First-principles data

- TaRu<sub>2</sub>Pt (#12): AM05 density of states within about 0.4 eV of the Fermi level 0.753 states/eV per atom